Formula & Symmetry & observed & Method & Result \\
\hline
chalcopyrite-ordered GaSb0.5As0.5 & - & GaSb0.5As0.5 (alloy, F-43m): band gap 0.81 eV & hybrid DFT (HSE06) & calculated smallest valence-to-conduction band separation at the same k-point 1.07 eV; calculated band gap with SOC 0.90 eV; calculated minimum direct band gap with spin-orbit coupling 0.90 eV \\
Rh2NiLi2O6 & C2/m, #12 & - & hybrid DFT (HSE06) & calculated smallest valence-to-conduction band separation at the same k-point 0.40 eV \\
C13H22O3 & P21, #4 & - & hybrid DFT (HSE06) & calculated smallest valence-to-conduction band separation at the same k-point 6.38 eV; calculated band gap with SOC 6.36 eV \\
C16H17NO3S2 & P-1 & - & r2SCAN+rVV10 & calculated smallest valence-to-conduction band separation at the same k-point 2.37 eV \\
V5TlSe8 & Cm, #8 & - & hybrid DFT (HSE06) & calculated smallest valence-to-conduction band separation at the same k-point 0.90 eV; calculated band gap with SOC 0.82 eV \\
LiMnAlF6 & P-31c & - & r2SCAN+U & calculated smallest valence-to-conduction band separation at the same k-point 5.61 eV \\
MoSr2O5 & P1, #1 & - & hybrid DFT (HSE06) & calculated smallest valence-to-conduction band separation at the same k-point 3.32 eV; calculated band gap with SOC 3.19 eV \\
AgTeF5 & Pnma & - & hybrid DFT (HSE06) & calculated smallest valence-to-conduction band separation at the same k-point 5.34 eV; calculated band gap with SOC 5.16 eV; calculated minimum direct band gap with spin-orbit coupling 5.17 eV \\
PuAgRbBr6 & P-31c, #163 & - & r2SCAN+U & calculated smallest valence-to-conduction band separation at the same k-point 0.55 eV; calculated band gap with SOC 0.73 eV \\
Ni3(PO4)2·8H2O & C2/m & - & hybrid DFT (HSE06) & calculated smallest valence-to-conduction band separation at the same k-point 5.64 eV \\
RaWP2O8 & C2/m, #12 & - & r2SCAN+U & calculated smallest valence-to-conduction band separation at the same k-point 1.97 eV; calculated band gap with SOC 2.01 eV \\
Pu2PON & P3m1, #156 & - & hybrid DFT (HSE06) & calculated smallest valence-to-conduction band separation at the same k-point 0.48 eV \\
Y2OI3 & C2/m, #12 & - & hybrid DFT (HSE06) & calculated smallest valence-to-conduction band separation at the same k-point 1.41 eV; calculated band gap with SOC 0.90 eV; calculated minimum direct band gap with spin-orbit coupling 1.39 eV \\
Cr2PbCaO8 & P-3m1, #164 & - & hybrid DFT (HSE06) & calculated smallest valence-to-conduction band separation at the same k-point 3.84 eV; calculated band gap with SOC 3.39 eV; calculated minimum direct band gap with spin-orbit coupling 3.67 eV \\
Sn2PdFeNb2 & I-42d, #122 & - & hybrid DFT (HSE06) & calculated smallest valence-to-conduction band separation at the same k-point 1.19 eV; calculated band gap with SOC 0.81 eV; calculated minimum direct band gap with spin-orbit coupling 1.18 eV \\
InScSrCl6 & P-31c, #163 & - & hybrid DFT (HSE06) & calculated smallest valence-to-conduction band separation at the same k-point 3.75 eV; calculated band gap with SOC 3.59 eV \\